Simulation summary

Calculations on CuScS2 [P3m1] with DFT-r2SCAN yield a maximum thickness-extensional electromechanical coupling k_t² of 1.0 %, a d_33,max of 4.9 pC/N, a maximum longitudinal piezoelectric constant e_33 of 0.51 C/m2, a maximum e31,f of 0.46 C/m2, a piezoelectric voltage coefficient g_33 along the direction of its maximum of 28.3 mV m/N and a (e31,f²/ε)_max of 1.2 GPa.
With r2SCAN+rVV10, we obtain for ordered Na₀.₂Li₀.₈I [Cmc2₁] a maximum thickness-extensional electromechanical coupling k_t² of 12.3 %, a d_33,max of 41.0 pC/N, a maximum longitudinal piezoelectric constant e_33 of 0.35 C/m2, a maximum e31,f of 0.37 C/m2, a piezoelectric voltage coefficient g_33 along the direction of its maximum of 646.0 mV m/N and a (e31,f²/ε)_max of 2.7 GPa.
With DFT-r2SCAN, we obtain for Li3BiBr3Cl3 [P31m] a maximum thickness-extensional electromechanical coupling k_t² of 7.0 % and a maximum longitudinal piezoelectric constant e_33 of 0.36 C/m2.
Calculations on Ba4O3(O2) [I4mm] with DFT-r2SCAN yield a maximum thickness-extensional electromechanical coupling k_t² of 12.3 %, a d_33,max of 19.5 pC/N, a maximum longitudinal piezoelectric constant e_33 of 1.37 C/m2, a maximum e31,f of 0.60 C/m2, a piezoelectric voltage coefficient g_33 along the direction of its maximum of 105.9 mV m/N and a (e31,f²/ε)_max of 2.0 GPa.
With DFT-r2SCAN, we obtain for CdLi₂SiO₄ [Pmn2₁] a maximum thickness-extensional electromechanical coupling k_t² of 7.8 %, a d_33,max of 9.4 pC/N, a maximum longitudinal piezoelectric constant e_33 of 0.94 C/m2, a maximum e31,f of 1.07 C/m2, a piezoelectric voltage coefficient g_33 along the direction of its maximum of 117.7 mV m/N and a (e31,f²/ε)_max of 15.8 GPa.
With r2SCAN+rVV10, we obtain for NbRbOCl₄ [C2] a maximum thickness-extensional electromechanical coupling k_t² of 31.8 %, a d_33,max of 23.3 pC/N, a maximum longitudinal piezoelectric constant e_33 of 1.11 C/m2, a maximum e31,f of 0.38 C/m2, a piezoelectric voltage coefficient g_33 along the direction of its maximum of 319.4 mV m/N and a (e31,f²/ε)_max of 2.3 GPa.
Calculations on Ba₃Ti₃O₁₂B₂ [P31m] with DFT-r2SCAN yield a maximum thickness-extensional electromechanical coupling k_t² of 37.0 %, a d_33,max of 47.2 pC/N, a maximum longitudinal piezoelectric constant e_33 of 3.75 C/m2, a maximum e31,f of 2.57 C/m2, a piezoelectric voltage coefficient g_33 along the direction of its maximum of 128.0 mV m/N and a (e31,f²/ε)_max of 20.5 GPa.
Calculations on lithium tellurite (Li₂TeO₃) [Cmc2₁] with r2SCAN+rVV10 yield a maximum thickness-extensional electromechanical coupling k_t² of 45.7 %, a d_33,max of 66.0 pC/N, a maximum longitudinal piezoelectric constant e_33 of 1.51 C/m2, a maximum e31,f of 1.38 C/m2, a piezoelectric voltage coefficient g_33 along the direction of its maximum of 389.9 mV m/N and a (e31,f²/ε)_max of 16.5 GPa.
Calculations on ZnBa₃O₄ [R3m] with DFT-r2SCAN yield a maximum thickness-extensional electromechanical coupling k_t² of 4.2 %, a d_33,max of 17.6 pC/N, a maximum longitudinal piezoelectric constant e_33 of 0.91 C/m2, a maximum e31,f of 1.08 C/m2, a piezoelectric voltage coefficient g_33 along the direction of its maximum of 90.3 mV m/N and a (e31,f²/ε)_max of 6.5 GPa.
Calculations on MgLiSCl [Pmc2₁] with DFT-r2SCAN yield a maximum thickness-extensional electromechanical coupling k_t² of 7.8 %, a d_33,max of 15.0 pC/N, a maximum longitudinal piezoelectric constant e_33 of 0.50 C/m2, a maximum e31,f of 0.46 C/m2, a piezoelectric voltage coefficient g_33 along the direction of its maximum of 242.0 mV m/N and a (e31,f²/ε)_max of 3.7 GPa.
With DFT-r2SCAN, we obtain for sodium tetrafluoroborate (NaBF₄) [I4̄2m] a maximum thickness-extensional electromechanical coupling k_t² of 1.8 %, a d_33,max of 4.9 pC/N, a maximum longitudinal piezoelectric constant e_33 of 0.20 C/m2, a maximum e31,f of 0.23 C/m2, a piezoelectric voltage coefficient g_33 along the direction of its maximum of 125.1 mV m/N and a (e31,f²/ε)_max of 1.5 GPa.
Calculations on Zn2ScSbO6 [R3] with DFT-r2SCAN yield a maximum thickness-extensional electromechanical coupling k_t² of 1.7 %, a d_33,max of 3.7 pC/N, a maximum longitudinal piezoelectric constant e_33 of 0.89 C/m2, a maximum e31,f of 0.99 C/m2, a piezoelectric voltage coefficient g_33 along the direction of its maximum of 24.2 mV m/N and a (e31,f²/ε)_max of 4.2 GPa.
With DFT-r2SCAN, we obtain for Ba3Ga3Ge2TaO14 [P321] a maximum thickness-extensional electromechanical coupling k_t² of 1.2 %, a d_33,max of 5.5 pC/N, a maximum longitudinal piezoelectric constant e_33 of 0.43 C/m2, a maximum e31,f of 0.62 C/m2, a piezoelectric voltage coefficient g_33 along the direction of its maximum of 51.1 mV m/N and a (e31,f²/ε)_max of 3.7 GPa.
Calculations on Rb2PbF6 [P31c] with DFT-r2SCAN yield a maximum thickness-extensional electromechanical coupling k_t² of 4.0 %, a maximum longitudinal piezoelectric constant e_33 of 0.26 C/m2, a maximum e31,f of 0.09 C/m2, a (e31,f²/ε)_max of 0.1 GPa and a highest piezoelectric coupling k² for thickness-shear vibration of 1.5 %.
Calculations on potassium dihydrogen phosphate (KH₂PO₄) [Fdd2] with DFT-r2SCAN yield a maximum thickness-extensional electromechanical coupling k_t² of 0.2 %, a d_33,max of 2.1 pC/N, a maximum longitudinal piezoelectric constant e_33 of 0.08 C/m2, a maximum e31,f of 0.11 C/m2, a piezoelectric voltage coefficient g_33 along the direction of its maximum of 51.9 mV m/N and a (e31,f²/ε)_max of 0.3 GPa.
With DFT-r2SCAN, we obtain for BiCaO₂Br [I4mm] a maximum thickness-extensional electromechanical coupling k_t² of 4.1 %, a d_33,max of 10.5 pC/N, a maximum longitudinal piezoelectric constant e_33 of 0.40 C/m2, a piezoelectric voltage coefficient g_33 along the direction of its maximum of 127.3 mV m/N, a hydrostatic piezoelectric strain constant of 5.6 pC/N and a maximum shear piezoelectric coefficient of 9.9 pC/N.
Calculations on tantalum oxyphosphate (TaO(PO₄)) [Ama2] with DFT-r2SCAN yield a maximum thickness-extensional electromechanical coupling k_t² of 41.7 %, a d_33,max of 26.5 pC/N, a maximum longitudinal piezoelectric constant e_33 of 4.47 C/m2, a maximum e31,f of 2.31 C/m2, a piezoelectric voltage coefficient g_33 along the direction of its maximum of 103.1 mV m/N and a (e31,f²/ε)_max of 22.9 GPa.
With DFT-r2SCAN, we obtain for arsenic trifluoride (AsF₃) [Pna2₁] a maximum thickness-extensional electromechanical coupling k_t² of 21.4 %, a maximum longitudinal piezoelectric constant e_33 of 0.44 C/m2, a maximum e31,f of 0.04 C/m2, a (e31,f²/ε)_max of 0.1 GPa, a hydrostatic piezoelectric strain constant of 20.9 pC/N and a minimum principal piezoelectric strain coefficient for a field along the polar axis of -0.1 pC/N.
With r2SCAN+rVV10, we obtain for CuBiK₂Cl₆ [R3] a maximum thickness-extensional electromechanical coupling k_t² of 30.8 % and a maximum longitudinal piezoelectric constant e_33 of 0.63 C/m2.
Calculations on SnAgLa₃S₇ [P6₃] with DFT-r2SCAN yield a maximum thickness-extensional electromechanical coupling k_t² of 9.0 %, a d_33,max of 30.2 pC/N, a maximum longitudinal piezoelectric constant e_33 of 1.13 C/m2, a maximum e31,f of 1.03 C/m2, a piezoelectric voltage coefficient g_33 along the direction of its maximum of 146.9 mV m/N and a (e31,f²/ε)_max of 6.0 GPa.
Calculations on wurtzite lithium bromide with DFT-r2SCAN yield a maximum thickness-extensional electromechanical coupling k_t² of 5.5 %, a d_33,max of 16.2 pC/N, a maximum longitudinal piezoelectric constant e_33 of 0.28 C/m2, a piezoelectric voltage coefficient g_33 along the direction of its maximum of 325.8 mV m/N, a hydrostatic piezoelectric strain constant of 0.2 pC/N and a maximum shear piezoelectric coefficient of 22.0 pC/N.
Calculations on ordered Rb₀.₅Li₀.₅F [I4̄2d] with DFT-r2SCAN yield a maximum thickness-extensional electromechanical coupling k_t² of 8.6 %, a d_33,max of 26.7 pC/N, a maximum longitudinal piezoelectric constant e_33 of 0.61 C/m2, a maximum e31,f of 1.12 C/m2, a piezoelectric voltage coefficient g_33 along the direction of its maximum of 299.9 mV m/N and a (e31,f²/ε)_max of 15.1 GPa.
With r2SCAN+rVV10, we obtain for NaLi2Zn3P3 [Imm2] a maximum thickness-extensional electromechanical coupling k_t² of 16.2 %, a d_33,max of 27.8 pC/N, a maximum longitudinal piezoelectric constant e_33 of 1.69 C/m2, a piezoelectric voltage coefficient g_33 along the direction of its maximum of 133.0 mV m/N, a hydrostatic piezoelectric strain constant of 3.1 pC/N and a maximum shear piezoelectric coefficient of 58.1 pC/N.
Calculations on OsBaNaH₇ [C222₁] with DFT-r2SCAN yield a maximum thickness-extensional electromechanical coupling k_t² of 7.3 %, a maximum longitudinal piezoelectric constant e_33 of 0.50 C/m2 and a hydrostatic piezoelectric strain constant of 0.0 pC/N.